Simulation summary

compound & symmetry & case & measured & theory & result \\
\hline
tetragonal intermetallic TaIn$_{3}$ & I4/mmm & - & - & PBEsol & bulk modulus B 106 GPa \\
half-Heusler ScRhTe & - & - & - & HSE06 & calculated band gap E$_{g}$ 1.1 eV \\
tetragonal beryllia & I4/m & - & BeO (P63mc): refractive index = 1.718 (powder, fired at 1700 C); BeO (wurtzite, P63mc): exciton binding energy = 175 meV & HSE06+BSE & E$_{b}$ (lowest direct exciton) 0.773 eV; lowest optically allowed excitonic transition energy 7.579 eV; real part of the complex refractive index at 589 nm with excitonic effects 1.699 \\
Cu3Au-type MnPt$_{3}$ & - & +0.8% biaxial strain in the (110) plane & - & WC & calculated band gap E$_{g}$ 0.0 eV \\
tetragonal intermetallic NiZnAl$_{4}$ & I4$_{1}$/amd & - & - & SevenNet-0 (machine-learned potential) & bulk modulus B 84 GPa \\
cubic NaYRuH$_{6}$ (sodium yttrium ruthenium hydride) & F$\bar{4}$3m & -2.4% biaxial strain in the (111) plane, other dimensions held & - & vdW-DF3-opt2 & E(ε) − E(0) 6.499 meV per atom; avg. in-plane stress (+ = tension) -4.695 GPa \\
cubic tungsten dioxide & Fm$\bar{3}$m & +1% biaxial strain in the (001) plane, other dimensions held & - & PET-MAD-S 1.6 (machine-learned potential) & E(ε) − E(0) 4.251 meV per atom; avg. in-plane stress (+ = tension) 6.918 GPa \\
hexagonal TiNbSiC & P6$_{3}$mc & - & - & HSE06 & E$_{f}$ -0.8 eV per atom \\
tetragonal intermetallic Ti$_{4}$AgZn & P4/mmm & - & - & TPSS & mean density of states in a window of roughly ±0.2 eV centred on E$_{F}$ 0.743 states/eV per atom \\
tetragonal Cu$_{2}$GaBSe$_{4}$ & I$\bar{4}$ & - & - & WC & calculated band gap E$_{g}$ 0.9 eV \\
trigonal Pb$_{3}$Mg$_{3}$Se$_{5}$Te & P3m1 & on the lattice of Cd3Mg3Se5Te & - & CAM-B3LYP & calculated band gap E$_{g}$ 3.6 eV \\
trigonal KNaTiF$_{6}$ (potassium sodium titanium fluoride) & P312 & +3% biaxial strain in the (10-10) plane, other dimensions held & - & MS1 & calculated band gap E$_{g}$ 5.7 eV \\